DFT results

GaN$_{4}$Sc$_{3}$ [P-43m] | DFT-LDA | energy of mixing ΔE$_{mix}$ (reference states: ScN and GaN, both in space group F-43m): 68.82 meV atom⁻¹